| crystal | system | theory | remark | result |
|---|---|---|---|---|
| TiO2 in the rutile structure with Sc on 1 of the Ti sites and F on 1 of the O sites in 8 formula units | zero-stress geometry, most favorable configuration found, SG Imm2 | HSE06 on r²SCAN+rVV10 geometries | not checked against measurements | theoretical electronic band gap 3.64 eV |
| Hf0.5Zr0.5O2 in the tetragonal P42/nmc structure with Sc replacing 12.5% of the cations, charge-balanced by vacancies on 3.12% of the O sites | Hf14Zr14Sc4O62 SQS supercell, one configuration, matched to the polar phase's (001) plane at 0% biaxial strain, own lowest-energy orientation | PBEsol | not checked against measurements; the tetragonal cell is distorted, and is tetragonal only on average | theoretical electronic band gap (counting any defect levels) 4.14 eV |
| wurtzite-type GaN with calcium substituted on 12.5% and zirconium on 12.5% of the cation sites | fully relaxed, single Ga36Ca6Zr6N48 SQS | HSE06 on r²SCAN+rVV10 geometries | this method missed its lab check | theoretical electronic band gap (counting any defect levels) 2.40 eV |
| P42/nmc Sr:ZrO2 (6.25% Sr on the cation sublattice, 3.12% compensating V_O on the O sublattice, dopants filling adjacent (010) cation planes in sequence, indexed in the polar-phase cell) | relaxed lattice, Zr30Sr2O62 simulation cell | HSE06 on r²SCAN+rVV10 geometries | not checked against measurements | theoretical electronic band gap (counting any defect levels) 5.27 eV |